First-principles data

## ruthenium beryllium silicide RuBeSi in I4mm
r²SCAN results
bulk modulus: 229 GPa